Simulation summary

[DFT (r2SCAN)] BaO7Ti3 [C2/c]: net magnetic moment μ = 0.00 μB/atom
[DFT (r2SCAN)] Sc3Nb3C5 [Cm]: net magnetic moment μ = 0.00 μB/atom
[DFT (r2SCAN)] O5P2 [P4_12_12]: net magnetic moment μ = 0.00 μB/atom
[DFT (r2SCAN)] Cu3HgSe4 [P-43m]: net magnetic moment μ = 0.00 μB/atom